Computed values

Task: estimate the r2SCAN+rVV10 result for a threefold-coordinated As with a dangling bond, bonded to one As, one Ga and one In, near the interface of Al2O3 on the As-terminated In0.5Ga0.5As(001) surface (1.4 Å into the In0.5Ga0.5As from interface 2, the lower As-terminated (001) face of In0.5Ga0.5As against Al2O3, total charge 0, reaction: among the atoms of As• + H2O, a step that breaks O-H and forms As-H) (remark: one path at one site in one model; a more direct path may be much lower; not checked against measurements).
Answer: TS energy referenced to the separated reactants, neutral dangling bond and gas-phase H2O -0.94 eV

Q: What does r2SCAN+rVV10 give for a Ge dangling bond (backed by two O and one Ge) near the interface of GeO2 on Ge(001) (model 2) (1.1 Å into the amorphous GeO2 from interface 1, total charge 0, reaction: Ge• + H2O → Ge-OH + H) (remark: one path at one site in one model; the released atom ends up bonded, not free; an end point may not be fully relaxed; more than one step, with one saddle converged; not checked against measurements)?
A: The TS energy referenced to the separated reactants, neutral dangling bond and gas-phase H2O is 1.03 eV.

Q: What does RPBE give for a dangling bond on an As atom back-bonded to two Ga atoms close to the As-terminated GaAs(001)/Al2O3 interface (0.7 Å into the GaAs from interface 1, the upper As-terminated (001) face of GaAs against Al2O3, total charge 0, reaction: among the atoms of As• + H2O, a step that breaks O-H and forms As-H and Al-O) (remark: one path at one site in one model; a more direct path may be much lower; not checked against measurements)?
A: The TS energy referenced to the separated reactants, neutral dangling bond and gas-phase H2O is 0.54 eV.

Task: estimate the r2SCAN+rVV10 result for a near-interface Si dangling bond with two Si and one Ge back-bonds in the HfO2/SiO2/Si-strained Si0.75Ge0.25(001) stack (0.4 Å into the Si0.75Ge0.25 from interface 1, the upper (001) face of Si0.75Ge0.25 against SiO2, total charge 0, reaction: Si• + H2O → Si-OH + H) (remark: one path at one site in one model; the released atom ends up bonded, not free; an end point may not be fully relaxed; not checked against measurements).
Answer: TS energy referenced to the separated reactants, neutral dangling bond and gas-phase H2O 0.50 eV